When CoNiSnSb (Pmma) is calculated with r2SCAN, the DOS near EF (about ±0.4 eV) is 0.601 states/eV per atom, the GH is 67.27 GPa, the Hill-averaged Young's modulus is 172.8 GPa, the Hill-averaged Poisson ratio is 0.284, the isotropic aggregate VP is 5.025 km s⁻¹ and the transverse elastic wave velocity in the polycrystal is 2.758 km s⁻¹.
When a neutral Ga vacancy (12-fold site) in AgGa6 (P4/mmm) (28-atom cell) is calculated with HSE06, the DOS near EF (about ±0.4 eV) is 0.330 states/eV per atom.
When Lu substituting for Y (11-fold site) in Y6GaBi2 (P31m) (1 in 18) is calculated with TM, the DOS near EF (about ±0.4 eV) is 1.333 states/eV per atom.
We ran LDA on Li substituting for Ge in A15 Nb3Ge (Pm-3n) (1 in 8) and found that its DOS near EF (about ±0.4 eV) is 1.145 states/eV per atom.
We ran HSE06 on Y3PbC (Pm-3m) and found that its DOS near EF (about ±0.4 eV) is 0.390 states/eV per atom.
We ran LDA on the point defect Va_As⁰ (site 1 of 8) in InAl3B4As8 (Cm) (48-atom cell) and found that its DOS near EF (about ±0.4 eV) is 0.108 states/eV per atom.
When the point defect Va_La⁰ (site 4 of 4) in La9ScSn2 (P4/mmm) (24-atom cell) is calculated with HSE06, the DOS near EF (about ±0.4 eV) is 1.004 states/eV per atom.
We ran GAM on the point defect Va_Sn⁰ (site 3 of 3) in Ba2AgZn3Sn4 (P-4m2) (30-atom cell) and found that its DOS near EF (about ±0.4 eV) is 0.403 states/eV per atom.
We ran r2SCAN on Lu6In2O (Fm-3m) and found that its DOS near EF (about ±0.4 eV) is 0.842 states/eV per atom.
When a neutral Nb vacancy in Ta2NbIr (P42/mmc) (32-atom cell) is calculated with SOGGA, the DOS near EF (about ±0.4 eV) is 0.673 states/eV per atom.
When Co5B2Si (Fmmm) is calculated with HSE06 (remark: doubtful: the run may have ended in a false, metastable or unconverged electronic or spin state), the DOS near EF (about ±0.4 eV) is 0.188 states/eV per atom, the spin polarisation near the Fermi level is -4.51 % and the max. atomic spin moment ms is 1.527 μB.
We ran MS1 on SrCa2Cu9 (C2/m) and found that its DOS near EF (about ±0.4 eV) is 0.415 states/eV per atom.